Computed values

Task: estimate the HSE06 hybrid DFT result for the (001) surface of PbSeO4 in P21/c (3.5 Å film).
Answer: ionisation energy 8.22 eV

Q: What does HLE17 give for the (001) surface of K2RbH2F in I4/mmm (8.4 Å thin film)?
A: The ionisation energy is 5.23 eV.

Q: What does PBEsol+D3 give for the (110) surface of AuLa3S6 in P-1 (3.6 Å thin film)?
A: The ionisation energy is 5.16 eV.

Task: estimate the r2SCAN+D3(BJ) result for the (010) surface of Ga3InN2As2 in Cm (9.0 Å thin film).
Answer: ionisation energy 4.66 eV